With PBE, we obtain for the molybdenum iridium boride Mo2IrB6 (space group Cmcm, no. 63) a formation energy of -0.36 eV per atom.
Calculations on the cesium rubidium calcium chloride Cs2RbCaCl5 (space group Pmc21, no. 26) (spin polarisation off) with r2SCAN+rVV10 yield a formation energy of -2.49 eV per atom.
Calculations on the cerium tantalum boride CeTa4B5 (space group Cmmm, no. 65) with PBE yield a formation energy of -0.72 eV per atom.
Calculations on Li2LaMg intermetallic (space group Fm-3m, no. 225) with r²SCAN yield a formation energy of 0.02 eV per atom.
With r2SCAN+U+rVV10, we obtain for the manganese tungsten chloride Mn3W2Cl12 (space group P31m, no. 157) a formation energy of -1.32 eV per atom.
Calculations on YCo2Pb intermetallic (space group Pmma, no. 51) with r²SCAN yield a formation energy of -0.20 eV per atom.
With r²SCAN, we obtain for the palladium indium antimonide Pd4InSb12 (space group Im-3, no. 204) a formation energy of -0.22 eV per atom.
With PBE, we obtain for V3HO3 (space group Pm-3m, no. 221) a formation energy of -1.75 eV per atom.